Simulation summary

| Crystal | Theory | Remark | log10 k_∞ (s⁻¹), upper bound, 200 °C | log10 k_∞ (s⁻¹), upper bound, 300 °C | log10 k_∞ (s⁻¹), upper bound, 400 °C |
|---|---|---|---|---|---|
| gas-phase reaction MoF5(OMe) → MoF5 + OMe | a collision-limit estimate on ωB97M(2)//PBE0-D3(BJ) | not checked against measurements | -10.7 | -5.5 | -1.8 |